Simulation summary

hybrid DFT (HSE06) predicts that Mn on Ga's site next to Sc on Ga's site in wurtzite GaN (space group P63mc) (charge +1, spin 3/2, about Cs symmetry, nucleus: Ga with 4 N at 1.93 to 2.01 Å, 3.15 Å from the atom with the most spin, mean of 2 alike) (remark: the isotropic part lacks core polarization) has a ⁶⁹Ga A-tensor eigenvalue of least magnitude of 19.5 MHz, a middle principal value of A(⁶⁹Ga) by magnitude of 19.5 MHz and a largest-magnitude principal value of the ⁶⁹Ga hyperfine tensor of 23.2 MHz. hybrid DFT (HSE06) predicts that a Si–vacancy defect pair (Si_Ga–V_Ga) in cubic gallium(III) phosphide (charge -1, spin 1/2, about C1 symmetry, nucleus: Ga with 4 P at 2.35 to 2.38 Å, 2.35 Å from the atom with the most spin) (remark: the isotropic part lacks core polarization) has a ⁶⁹Ga A-tensor eigenvalue of least magnitude of -41.2 MHz, a middle principal value of A(⁶⁹Ga) by magnitude of -47.2 MHz and a largest-magnitude principal value of the ⁶⁹Ga hyperfine tensor of -50.5 MHz. hybrid DFT (HSE06) gives a Ga–Ta defect pair (Ga_Hf–Ta_Hf) in ordered Hf₀.₅Zr₀.₅O₂ (space group Pc) (polar orthorhombic phase, Hf and Zr in alternate (001) planes, charge +1, spin 1/2, about C1 symmetry, nucleus: Ga with 6 O at 1.97 to 2.05 Å, part of the defect, 2.02 Å from the atom with the most spin) (remark: a lower, rearranged state exists; the isotropic part lacks core polarization) a ⁶⁹Ga A-tensor eigenvalue of least magnitude of -81.1 MHz, a middle principal value of A(⁶⁹Ga) by magnitude of -83.0 MHz and a largest-magnitude principal value of the ⁶⁹Ga hyperfine tensor of -84.4 MHz. hybrid DFT (HSE06) predicts that an As–Be defect pair (As_Ga–Be_Ga) in zinc-blende gallium(III) arsenide (space group F4̄3m) (charge 0, spin 1/2, about Cs symmetry, nucleus: Ga with 4 As at 2.45 to 2.46 Å, 10.14 Å from the atom with the most spin) (remark: the isotropic part lacks core polarization) has a ⁶⁹Ga A-tensor eigenvalue of least magnitude of 58.7 MHz, a middle principal value of A(⁶⁹Ga) by magnitude of 59.0 MHz and a largest-magnitude principal value of the ⁶⁹Ga hyperfine tensor of 64.6 MHz. hybrid DFT (HSE06) gives Ga on Zn's site next to Li on Zn's site in InGaZnO4 (space group P2/m) (Ga and Zn ordered in rows, charge +1, spin 1/2, about C1 symmetry, nucleus: Ga with 4 O at 1.83 to 1.88 Å, 2.65 Å from the atom with the most spin) (remark: the isotropic part lacks core polarization) a ⁶⁹Ga A-tensor eigenvalue of least magnitude of -36.1 MHz, a middle principal value of A(⁶⁹Ga) by magnitude of -36.8 MHz and a largest-magnitude principal value of the ⁶⁹Ga hyperfine tensor of -38.0 MHz. hybrid DFT (HSE06) predicts that Ge on Ga's site next to Ti on Ga's site in β-Ga2O3 (space group C2/m) (charge +1, spin 1/2, on the Ga site with 4 O at a mean 1.84 Å and the Ga site with 6 O at a mean 2.00 Å, about C1 symmetry, nucleus: Ga with 6 O at 1.93 to 2.07 Å, 3.05 Å from the atom with the most spin) (remark: rough, as it's sensitive to the k-mesh; the isotropic part lacks core polarization) has a ⁶⁹Ga A-tensor eigenvalue of least magnitude of 121 MHz, a middle principal value of A(⁶⁹Ga) by magnitude of 122 MHz and a largest-magnitude principal value of the ⁶⁹Ga hyperfine tensor of 126 MHz. hybrid DFT (HSE06) gives Al on In's site next to Ga on In's site in bixbyite In2O3 (space group Ia-3) (charge +1, spin 1/2, on the In site with 6 O at a mean 2.18 Å and the In site with 6 O at a mean 2.19 Å, about C1 symmetry, nucleus: Ga with 5 O at 1.91 to 2.06 Å, part of the defect, 2.71 Å from the atom with the most spin) (remark: the isotropic part lacks core polarization) a ⁶⁹Ga A-tensor eigenvalue of least magnitude of -44.9 MHz, a middle principal value of A(⁶⁹Ga) by magnitude of -45.4 MHz and a largest-magnitude principal value of the ⁶⁹Ga hyperfine tensor of -48.6 MHz. hybrid DFT (HSE06) predicts that a Ga–S defect pair (Ga_Si–S_O) in low quartz (silicon dioxide) (charge 0, spin 1/2, about C1 symmetry, nucleus: Ga with 3 O at 1.76 to 1.79 Å and 1 S at 2.34 Å, part of the defect, 2.34 Å from the atom with the most spin) (remark: the isotropic part lacks core polarization) has a ⁶⁹Ga A-tensor eigenvalue of least magnitude of -38.3 MHz, a middle principal value of A(⁶⁹Ga) by magnitude of -39.0 MHz and a largest-magnitude principal value of the ⁶⁹Ga hyperfine tensor of -44.4 MHz.